Simulation summary

Task: estimate the ωB97M-V//ωB97X-D3(BJ) result for the gas-phase dissociation Hf(O)H → HfH + O (remark: not checked against measurements).
Answer: bond dissociation energy at 0 K 7.61 eV

Q: What does PBE0-D3(BJ)//ωB97X-D3(BJ) give for the gas-phase dissociation BCl3(OMe2) → BCl2(OMe2) + Cl (remark: not checked against measurements)?
A: The bond dissociation energy at 0 K is 4.83 eV.

Q: What does B2GP-PLYP-D3(BJ)//ωB97X-D3(BJ) give for cleavage of the RuHF–F bond in gas-phase RuHF₂ (remark: not checked against measurements; a ground state's spin is unsure)?
A: The bond dissociation energy at 0 K is 4.78 eV.

Q: What does ωB97M-V//ωB97X-D3(BJ) give for the gas-phase dissociation Ru(allyl)Br(CO) → Ru(allyl)Br + CO (remark: not checked against measurements; far from the other functionals)?
A: The bond dissociation energy at 0 K is 1.78 eV.

Q: What does PBE0-D3(BJ)//ωB97X-D3(BJ) give for the gas-phase dissociation ScCl2(OiPr) → ScCl2 + OiPr (remark: not checked against measurements)?
A: The bond dissociation energy at 0 K is 5.08 eV.

Q: What does CCSD(T)//ωB97X-D3(BJ) give for cleavage of the WO–I bond in gas-phase WOI (remark: not checked against measurements; some of this molecule's thresholds have a large triples correction; a ground state's spin is unsure)?
A: The bond dissociation energy at 0 K is 2.95 eV.

Q: What does CCSD(T)//ωB97X-D3(BJ) give for cleavage of the Si(SiH₃)₃–SiH₃ bond in gas-phase Si₅H₁₂ (remark: not checked against measurements)?
A: The bond dissociation energy at 0 K is 3.12 eV.

Task: estimate the r2SCAN-D4//ωB97X-D3(BJ) result for the gas-phase dissociation InCl(NEtMe) → InCl + NEtMe (remark: not checked against measurements).
Answer: bond dissociation energy at 0 K 0.55 eV